Simulation summary

r2SCAN+DMFT at 600 K with a fixed double counting, paramagnetic, with an assumed rate for phonons run on Ta3Mn2 (I4/mmm), double counting: fixed, bands: r2scan, kelvin: 600 (remark: with mostly assumed scattering) finished: DMFT resistivity at 600 K = 35.3 μΩ cm, Seebeck coefficient S of the paramagnetic phase at T = 600 K from DMFT = 9 μV/K
r2SCAN+DMFT at 600 K with a fixed double counting, paramagnetic, with an assumed rate for phonons run on Fe8Co (I4/mmm) finished: DMFT resistivity at 600 K = 66 μΩ cm, Seebeck coefficient S at T = 600 K from dynamical mean-field theory = -1.1 μV/K
r2SCAN+DMFT at 600 K with a fixed double counting, paramagnetic, with an assumed rate for phonons run on Mn4C (Pm-3m) finished: DMFT resistivity at 600 K = 203 μΩ cm, Seebeck coefficient S at T = 600 K from dynamical mean-field theory = -0.7 μV/K
r2SCAN+DMFT at 600 K with a fixed double counting, paramagnetic, with an assumed rate for phonons run on L12 FeNi3, double counting: fixed, bands: r2scan, kelvin: 600 finished: DMFT resistivity at 600 K = 95 μΩ cm
r2SCAN+DMFT at 600 K with a fixed double counting, paramagnetic, with an assumed rate for phonons run on C1b MnNiSb finished: DMFT resistivity at 600 K = 195 μΩ cm, Seebeck coefficient S of the paramagnetic phase at T = 600 K from DMFT = 15 μV/K
r2SCAN+DMFT at 600 K with a fixed double counting, paramagnetic, with an assumed rate for phonons run on NbMn3Ni12 (P4/mmm) finished: DMFT resistivity at 600 K = 123 μΩ cm, Seebeck coefficient S at T = 600 K from dynamical mean-field theory = 27.9 μV/K
r2SCAN+DMFT at 600 K, paramagnetic, with an assumed rate for phonons run on Nb4N5 (I4/m) (remark: with mostly assumed scattering) finished: DMFT resistivity at 600 K = 31 μΩ cm, Seebeck coefficient S at T = 600 K from dynamical mean-field theory = 4.8 μV/K
r2SCAN+DMFT at 600 K with a fixed double counting, paramagnetic, with an assumed rate for phonons run on Co2GaGe (Fm-3m), double counting: fixed, bands: r2scan, kelvin: 600 (remark: with mostly assumed scattering) finished: DMFT resistivity at 600 K = 62 μΩ cm
r2SCAN+DMFT at 600 K with a fixed double counting, paramagnetic, with an assumed rate for phonons run on MnSn4 (I4/mmm) finished: DMFT resistivity at 600 K = 69 μΩ cm, Seebeck coefficient S at T = 600 K from dynamical mean-field theory = 6.8 μV/K
r2SCAN+DMFT at 600 K with a fixed double counting, paramagnetic, with an assumed rate for phonons run on Fe7Ni5 (P4/mmm), double counting: fixed, bands: r2scan, kelvin: 600 finished: DMFT resistivity at 600 K = 75 μΩ cm, Seebeck coefficient S of the paramagnetic phase at T = 600 K from DMFT = -3 μV/K
r2SCAN+DMFT at 600 K with a fixed double counting, paramagnetic, with an assumed rate for phonons run on Fe5Co3 (Im-3m) finished: DMFT resistivity at 600 K = 75 μΩ cm, Seebeck coefficient S of the paramagnetic phase at T = 600 K from DMFT = -1 μV/K
PBEsol+DMFT at 600 K, paramagnetic, with an assumed rate for phonons run on Sr2MnRuO6 (I4/m) finished: DMFT resistivity at 600 K = 3347 μΩ cm